crystal & system & method & remark & result \\
\hline
ruthenium cluster (3 atoms) on α-phase Al₂O₃(0001) (fluorinated, 15.3 μ-F per nm²) & lowest form found, unreacted with the surface & GGA-PBEsol & the same calculation in r2SCAN+rVV10 missed its lab check; a lower structure may have been missed & E_b/n relative to isolated adatoms (positive = attractive) 3.00 eV; E_(N−1) + E_1 − E_N (adsorbed clusters and isolated adatom) 4.53 eV; energy per metal atom referenced to the bulk phase of the metal 4.75 eV; per-atom atomisation energy of the adsorbed cluster into gas-phase atoms, leaving the clean slab 3.02 eV \\
water attack on the Si-O bond of Si(CH₂CH₂CF₃)(OH)₂-OSiH₃ that cleaves it with H₃PO₄ assistance, in aqueous solution (cluster model of a low-k dielectric or silane monolayer) & 3 further explicit waters, etchant at 1 mol/L, an alternative to the lowest path found, associative path & PBE0-D3(BJ)/SMD//B3LYP-D4 & this method missed its lab check & Gibbs free energy barrier at 25 °C (largest rise from the reactants or any preceding minimum) 96.8 kJ/mol \\
(Si, Ti):HfO₂, antipolar orthorhombic Pbca, Si/(all cations) = 3.12%, Ti/(all cations) = 3.12% & stress-free, one quasi-random Hf30SiTiO64 cell & r2SCAN+rVV10 & - & average effective coordination number of O 3.3; mean bond distance of O to its bonded neighbours 2.104 Å \\
LiF(100) & top Li atom (originally bonded to 5 F) carrying 1 CH3COO (the surface has 1 F fewer), 1.18 nm² cell & r2SCAN+rVV10 & - & Bader charge of the Li atom 0.91 e; total Bader charge of the ligands -0.91 e; outward displacement of the Li atom -0.01 Å; minimum Li-surface bond length 1.92 Å; number of unbroken bonds between the Li atom and the surface 4 \\